Computed values

## Cu (copper) (Fm-3m), O interstitial at the (111) ISF
r2SCAN results
Bader charge of O at the lowest-energy site in the fault: -1.16 e
nearest-neighbour distance of O at the lowest-energy site in the fault: 1.969 angstrom
Bader charge of O far from the fault: -1.17 e
shortest interatomic distance to O at a site far from the fault: 1.963 angstrom
defect relaxation volume away from the fault, in the bulk-like region: 11.6 Å^3

## amorphous phase of In-Ga-Zn-O with 2:1:1 cation stoichiometry, Zn atom (bonded to 5 O; to 4 O without the defect; 3.60 Å from the defect) at an O vacancy holding one H (charge -1; as H on metal; the missing O was bonded to 3 In and 1 Zn; nearest metals In at 2.0 Å, In at 2.1 Å, Zn at 2.3 Å, In at 2.5 Å and Zn at 3.3 Å)
LAK on r2SCAN geometries results
remark: such values missed their lab check; a learned potential made the glass; it may ionize in a larger cell; metals trap two of the electrons, and in HSE06 such forms are almost never as stable as charge +1; includes a lasting rearrangement of the glass
⁶⁷Zn quadrupole coupling C_Q (eQV_zz/h): 21.3 MHz

## isolated Ne⁰–Zn⁰ atom pair, lowest electronic state found, spin-unrestricted
scalar-relativistic r2SCAN results
difference between the numbers of majority- and minority-spin electrons at 0.45 Å: 0.00
difference between the numbers of majority- and minority-spin electrons at 0.5 Å: 0.00
difference between the numbers of majority- and minority-spin electrons at 0.6 Å: 2
difference between the numbers of majority- and minority-spin electrons at 0.7 Å: 2
difference between the numbers of majority- and minority-spin electrons at 0.8 Å: 2
difference between the numbers of majority- and minority-spin electrons at 0.9 Å: 0.00

## fragmentation of gas-phase C2F5Cl⁺ to CF3⁺ and neutral CF2Cl, parent molecule: chloropentafluoroethane
ωB97M-V//ωB97X-D3(BJ) results
remark: not checked against measurements
0 K dissociation energy: 1.07 eV

## clean molybdenum (110) surface, reaction SiCl4 → SiCl3* + Cl* (dissociative adsorption), 1.12 nm² cell
r2SCAN+rVV10 results
remark: other bonds change too
zero-point vibrational energy (ZPVE) correction to the reaction energy of the product relative to the separated reactants: 0.00 eV

## CH3CH2CH2CH(ads) → CH3CH2CH2C(ads) + H(ads) on Al-terminated θ-phase CuAl2(001)
RPBE//rev-vdW-DF2 results
remark: not checked against measurements
ΔEr (each adsorbed species calculated separately): 0.40 eV

## aqueous cleavage of the Al-F bond of [AlF(H2O)4-F]⁺ by F⁻, 3 further explicit waters, etchant at 1 mol/L, a path on which the metal first binds the new group
ωB97M-V/SMD//B3LYP-D4 results
remark: this method missed its lab check; ωB97M-V's barriers on metals are below measured ones
gas-phase electronic contribution to ΔG‡ at 25 °C: 54.1 kJ/mol
continuum solvation contribution to ΔG‡ at 25 °C: 8.8 kJ/mol
ΔZPE‡ at 25 °C: 0.5 kJ/mol
thermal enthalpy term in the activation free energy at 25 °C: -3.3 kJ/mol
ΔG‡ − ΔH‡ at 25 °C (entropic term, −TΔS‡): 5.5 kJ/mol

## gaseous AgCp, name: (cyclopentadienyl)silver
ωB97M-V without VV10//ωB97X-D3(BJ) results
remark: not checked against measurements
isotropic static electronic polarizability: 13.5 Å^3

## wurtzite CoO(0001) with 5.7 bridging OH per nm² (a model of native cobalt oxide), reaction O-H* + HfCp(OMe)3 → O-Hf(C5H5)(OMe)2* + MeOH (HfCp(OMe)3 = (cyclopentadienyl)trimethoxohafnium), 1.40 nm² cell
optB88-vdW//r2SCAN+rVV10 results
remark: r2SCAN+rVV10 missed its lab check on barriers; includes a rearrangement of the surface; this method nearly closes the oxide's gap
activation barrier from the adsorbed state: 0.51 eV

## amorphous-phase Ga2O3, Ga atom (neighbours O at 1.85, 1.88, 1.92, 1.92 and 2.09 Å; nearest metal Ga at 2.88 Å; 4.54 Å from the defect) at an O vacancy (charge +1; the missing O was bonded to 2 Ga; nearest metals Ga at 1.7 Å, Ga at 1.9 Å, Ga at 3.0 Å, Ga at 3.5 Å and Ga at 3.6 Å)
HSE06 on r2SCAN geometries results
remark: a learned potential made the glass; this form is never the stable one in HSE06
l = 0 component of the spin population in the atom's PAW augmentation sphere: 0.001 electrons
p-projected spin density integrated over the atomic PAW sphere: 0.000 electrons
d-projected spin population within the atomic PAW sphere: 0.001 electrons

## amorphous Al2O3 with 7.2 OH per nm², Mo(CO)6 adsorbed on a full inhibitor layer of CF3COOH (bound by CF3COOH + OH* → C2O2F3* + H2O; 3.6 per nm²), 1.11 nm² cell
transition-state theory on r2SCAN+rVV10 results
remark: not checked against measurements; one patch of a glass that a learned potential made; the slab has a lower form; with estimated vibrations
Arrhenius activation energy for molecular desorption (250 °C): 0.52 eV
log10 of the pre-exponential for desorption of the adsorbed molecule without reaction, in s⁻¹, at 250 °C: 16.4
log10(k_des/s⁻¹) for molecular desorption at 150 °C: 10.2
log10(k_des/s⁻¹) for molecular desorption at 250 °C: 11.4
log10(k_des/s⁻¹) for molecular desorption at 350 °C: 12.2

## β-silicon nitride, C_Si–H_i pair, charge -3, C1 symmetry, local vibrational mode: the highest of 3 found about its light atoms, mainly a stretch of C-H
r2SCAN results
remark: further local modes may be missing
Δω_harm (H→D at the defect): -864.0 cm-1
H/D wavenumber ratio in the harmonic approximation on deuteration of the defect: 1.363
¹²C→¹³C isotope shift of the harmonic frequency for the defect's C atom: -9.1 cm-1

## gaseous MoH4, name: molybdenum tetrahydride
PBE0-D3(BJ)//ωB97X-D3(BJ) results
remark: the singlet is spin-contaminated, so the true gap is probably about twice this
electronic energy of the singlet state with respect to the triplet state: 0.49 eV

## the gas-phase reaction La(EtCp)3 → La(EtCp)2 + EtCp
a collision-limit estimate on ωB97M(2)//PBE0-D3(BJ) results
remark: not checked against measurements
log10(k∞,max/s⁻¹) at 200 °C: -26.5
log10(k∞,max/s⁻¹) at 300 °C: -18.2
log10(k∞,max/s⁻¹) at 400 °C: -12.3

## gaseous InH(OH2)⁻, doublet, in loosely held pieces, anion of: aquahydridoindium
ωB97X-D3(BJ) results
ZPVE: 0.738 eV
smallest harmonic wavenumber: 71 cm-1
max. harmonic vib. freq.: 3826 cm-1

## InGaZnO4 (IGZO) (P2/m), Sn_Ga–O_i pair, Ga and Zn ordered in rows, charge 0, spin 1/2, about C1 symmetry, nucleus: Zn with 5 O at 1.94 to 2.14 Å, 2.14 Å from the atom with the most spin, mean of 2 alike
r2SCAN on HSE06 geometries results
remark: this charge is never the stable one; the sign means little, as η is near 1
⁶⁷Zn quadrupolar coupling constant CQ: -17.2 MHz

## hydroxyl-terminated anatase TiO2(001) (4.7 μ1-OH nm⁻²) after HCl adsorption at 0.8 nm⁻², 1.28 nm² cell
RPBE//r2SCAN+rVV10 results
remark: a rebuilt layer, which a real surface needn't reach
ΔE_vac vs. the unmodified surface (referenced to the potential deep in the slab): -0.22 eV

## single W adatom on α-cristobalite SiO2(101) with 4.9 Si-CH3 per nm², unreacted with the surface
rev-vdW-DF2 results
remark: the same calculation in r2SCAN+rVV10 missed its lab check; rests on an intact structure that is metastable against reacting with the surface
E_bind vs. free atom (> 0 if bound): 0.30 eV

## reaction CH3C(CH)CH2* + O* → CH2C(CH)CH2* + OH* on the Ru(10-15) surface
harmonic transition-state theory on r2SCAN+rVV10//rev-vdW-DF2 results
remark: the same calculation in rev-vdW-DF2 missed its lab check on barriers
common logarithm of the rate constant of the forward reaction in s⁻¹ per site, at 200 °C and unit coverages: -2.1
common logarithm of the rate constant of the forward reaction in s⁻¹ per site, at 300 °C and unit coverages: 0.4
common logarithm of the rate constant of the forward reaction in s⁻¹ per site, at 400 °C and unit coverages: 2.2
log10(k_rev/s⁻¹) at 300 °C, per site at unit coverages: -2.5

## B-O bond breaking by H2O, with assistance from H3PO4, in the water-solvated B(OH)2-OB(OH)2 cluster model of B2O3, 3 further explicit waters, etchant at 1 mol/L, associative path
PBE0-D3(BJ)/SMD//B3LYP-D4 results
remark: this method missed its lab check
free energy of activation ΔG_act (25 °C, max. rise from reactants or any prior minimum): 44.2 kJ/mol
log10 of the Eyring rate constant per bond (s⁻¹) at 25 °C and 1 M etchant: 5.1

## the gas-phase reaction [MnBr2]2 → 2 MnBr2
a collision-limit estimate on r2SCAN-D4//PBE0-D3(BJ) results
remark: not checked against measurements; a ground state's spin is unsure
log10(k∞,max/s⁻¹) at 200 °C: 2.5
log10(k∞,max/s⁻¹) at 300 °C: 5.3
log10(k∞,max/s⁻¹) at 400 °C: 7.2

## aqueous cleavage of the Si-As bond of SiH2(OH)-AsH2 (a cluster model of arsenic-doped silicon) by HF, 3 further explicit waters, etchant at 1 mol/L, associative path
LC-ωPBE-D3(BJ)/SMD//B3LYP-D4 results
remark: this method missed its lab check
free energy of activation ΔG_act (25 °C, max. rise from reactants or any prior minimum): 54.4 kJ/mol
log10 of the Eyring rate constant per bond (s⁻¹) at 25 °C and 1 M etchant: 3.3

## isolated Mn⁰–Ga⁰ atom pair, lowest electronic state found, relative to the separate atoms
scalar-relativistic MP2 results
remark: not checked against measurements
energy relative to the separated atoms at R = 0.6 Å: 663.3 eV
energy relative to the separated atoms at R = 0.7 Å: 389.7 eV
energy relative to the separated atoms at R = 0.8 Å: 240.9 eV
energy relative to the separated atoms at R = 0.9 Å: 148.9 eV
energy relative to the separated atoms at R = 1 Å: 92.02 eV
energy relative to the separated atoms at R = 1.1 Å: 57.83 eV

## AlSb (F-43m), Si on Al's site
HSE06 results
closest silicon–antimony distance, charge state -1: 2.64 angstrom
distance of the Si atom from the lattice site, charge -1: 1.71 angstrom